Calculated properties

PBEsol predicts that a neutral V_Pt center in Mn2PtNi5 in Pbam, no. 55 (32-atom cell) has a N(E) within ~0.4 eV of EF of 1.206 states/eV per atom, a spin polarization near the Fermi level of 14.50 %, a M_tot per cell of 36.43 μ_B and a maximum local spin moment of 3.265 μ_B.

r2SCAN predicts that a neutral V_Zn center (site 1 of 4) in Ca3LaZn8 in P3, no. 143 (36-atom cell) has a N(E) within ~0.4 eV of EF of 0.485 states/eV per atom.

LDA gives a Pb_Bi center in U3Bi4 in I-43d, no. 220 (12.5% Pb) a N(E) within ~0.4 eV of EF of 3.080 states/eV per atom, a spin polarization near the Fermi level of 76.72 %, a M_tot per cell of 12.35 μ_B and a maximum local spin moment of 2.011 μ_B.

LDA predicts that an Y_Ca center in Ca2IrSn8 in P4/mmm, no. 123 (1 in 8) has a N(E) within ~0.4 eV of EF of 0.404 states/eV per atom.